DFT results

We ran RPBE on rescaled r2SCAN geometries on interstitial H in Ni2Si in Pnma (most stable site, H taken from H2 gas) (remark: not checked against measurements) and found that its solution energy (without zero-point energy) is 1.08 eV and its solution energy (with zero-point energy from r2SCAN) is 1.09 eV. When the P<sub>Ga</sub> defect in beta-gallium oxide in C2/m, monoclinic (tetrahedrally coordinated Ga site, charge state +2, free-carrier scattering neglected, defect concentration 1 × 10²⁰ cm⁻³, directionally averaged) is calculated with HSE06 (partly with r2SCAN force constants) + T-matrix and Boltzmann transport (remark: the same calculation in r2SCAN missed its lab check on dopants that give free carriers; the defect's scattering is probably a little low), the lattice thermal conductivity at 200 K is 20.8 W/(m K), the lattice thermal conductivity at 400 K is 10.3 W/(m K) and the lattice thermal conductivity at 600 K is 6.96 W/(m K). We ran RPBE//rev-vdW-DF2 on the dissociation of adsorbed CHC into adsorbed C2 and H on the Al/Ir-terminated IrAl(110) surface and found that its activation barrier from the adsorbed reactant is 1.14 eV. When the nearest metal to an H on metal at interstitial H (charge -1) in amorphous In-Ga-Zn-O (In:Ga:Zn = 3:1:1) is calculated with r2SCAN ΔSCF (remark: not checked against measurements; a learned potential made the glass; some sites include a lasting rearrangement of the glass; most sites probably have a lower form), the scatter (1σ) of the core-level Zn 2p binding-energy shift (over 4 sites where that is Zn) is 0.24 eV. We ran B3LYP-D4/C-PCM on the aqueous cleavage of the Si-Si bond of Si(SiH3)F2-SiH3 (a cluster model of silicon) by HF (4 further explicit waters, etchant at 1 mol/L, associative path) (remark: this method missed its lab check) and found that its Gibbs energy rise at 25 °C (between the two points that set ωB97M-V's barrier) is 92.0 kJ/mol. When the reaction O-H* + Ru(EtCp)(dmpd) → O-Ru(EtCp)* + Hdmpd (Ru(EtCp)(dmpd) = (2,4-dimethylpentadienyl)(ethylcyclopentadienyl)ruthenium) on amorphous TiO<sub>2</sub> with 4.1×10¹⁴ OH/cm² (1.46 nm² surface unit cell, gas-phase pressure of 10 Pa) is calculated with transition-state theory on rev-vdW-DF2//r2SCAN+rVV10 (remark: this method missed its lab check on sticking probabilities; a lower path may exist; one patch of a glass that a learned potential made; the product can fall back, so it assumes a further step that takes 1 s), the log10 of the net rate per site in s⁻¹, ignoring competing reactions (150 °C) is -2.9, the log10 of the net rate per site in s⁻¹, ignoring competing reactions (250 °C) is -1.3, the log10 of the net rate per site in s⁻¹, ignoring competing reactions (350 °C) is -0.4 and the log10 of the net rate per site in s⁻¹, ignoring competing reactions (450 °C) is 0.0. We ran r2SCAN on HSE06 geometries on the As<sub>N</sub> defect in wurtzite aluminum nitride (charge +1, spin 1/2, about C3v symmetry, nucleus: N with 4 Al at 1.85 to 1.90 Å, 3.1 Å from the atom with the most spin, mean of 3 alike) (remark: in a test radical the isotropic part was over 25% off the all-electron value) and found that its isotropic ¹⁴N hyperfine coupling a is 9.98 MHz and its axial ¹⁴N hyperfine coupling b (A∥ = a + 2b) is 3.86 MHz. When an N atom (in C2H6N; bonded to 2 C, and to 2 Ru of the surface) of the adsorbed product of the step Hf(NMe2)4 → Hf(NMe2)3* + NMe2* on Ru(0001)-p(2×2)-O (θ = 1/4, hcp sites) (θ = 0.99 nm⁻²) is calculated with RPBE ΔSCF on r2SCAN+rVV10 geometries (remark: its lab check passed, but had no case like this; the product may have lower forms), the core-level N 1s binding energy (from the Fermi level, calibrated to one measured line) is 398.63 eV. When the etch step (*Si)SiCl3 → *SiCl + SiCl2(g) (SiCl2 leaving; once the site has reacted with 2 Cl2; Ge in place of one of the site's Si neighbours) on (2×1) Si(100) with Cl on every dimer atom, one each (1.18 nm² surface cell) is calculated with transition-state theory on rev-vdW-DF2//r2SCAN+rVV10 (remark: r2SCAN+rVV10 missed its lab check on barriers; includes the strain of a crowded layer), the log10 of the rate constant of crossing the barrier in s⁻¹ (25 °C) is 0.8, the log10 of the rate constant of crossing the barrier in s⁻¹ (250 °C) is 6.0 and the log10 of the rate constant of crossing the barrier in s⁻¹ (600 °C) is 8.9. We ran r2SCAN-D4//PBE0-D3(BJ) on the gas-phase reaction SiH3(NC4H8) → SiH3 + NC4H8 (NC4H8: pyrrolidino) (remark: not checked against measurements) and found that its bond dissociation enthalpy at 298 K is 331.6 kJ/mol. When SiH<sub>2</sub>Cl<sub>2</sub>(ads) → SiHCl<sub>2</sub>(ads) + H(ads) on Si-terminated Mo<sub>3</sub>Si(110) is calculated with optB88-vdW//rev-vdW-DF2 (remark: not checked against measurements), the reaction energy (each species adsorbed separately) is 0.22 eV. When an O atom (bonded to 1 In and 2 Zn; 3.71 Å from the defect) at an O vacancy (charge 0; the missing O was bonded to 1 In and 3 Zn; nearest metals Zn at 1.5 Å, Zn at 1.6 Å, In at 2.0 Å, Zn at 3.1 Å and Ga at 3.6 Å) in amorphous In-Ga-Zn oxide (In:Ga:Zn = 2:1:2) is calculated with r2SCAN meta-GGA (remark: not checked against measurements; a learned potential made the glass; with the core hole its sign may differ), the initial-state O 1s binding-energy shift (relative to its element's mean in the defect-free film) is -1.06 eV and the initial-state O 1s binding-energy shift (relative to the same atom without the defect) is -0.18 eV. We ran r2SCAN+rVV10//rev-vdW-DF2 on CO adsorbed on Ru/Si-terminated CsCl-type RuSi(110) (surface cell area 0.97 nm²) (remark: not checked against measurements; a forced packing, past saturation) and found that its mean adsorption energy per adsorbate (negative if bound) (13.4 per nm²) is -0.91 eV and its mean adsorption energy per adsorbate (negative if bound) (14.4 per nm²) is -0.75 eV. When an isolated system of one neutral nitrogen atom and one neutral potassium atom (spin-polarized (unrestricted), lowest state found) is calculated with scalar-relativistic r2SCAN, the expectation value of S² (0.1 Å apart) is 2.00, the expectation value of S² (0.125 Å apart) is 2.00, the expectation value of S² (0.15 Å apart) is 2.00, the expectation value of S² (0.2 Å apart) is 2.00, the expectation value of S² (0.25 Å apart) is 2.00 and the expectation value of S² (0.3 Å apart) is 2.00. We ran DFT (PBEsol) on GaN (wurtzite), Sc content 33.3% of cation sites ((0001) film, equibiaxial strain +2%, one SQS realization (Ga<sub>32</sub>Sc<sub>16</sub>N<sub>48</sub>), single polarization domain) (remark: not checked against measurements) and found that its elastic constant C11 is 257 GPa, its elastic constant C12 is 123 GPa, its elastic constant C13 is 113 GPa, its elastic constant C33 is 178 GPa and its elastic constant C44 is 82 GPa. When C<sub>O</sub>–H<sub>i</sub> in alpha-quartz silica in P3<sub>2</sub>21, trigonal (C1 geometry, q = +1) is calculated with PBEsol at r2SCAN's lattice, the bond length C-H (at the defect) is 1.108 Å.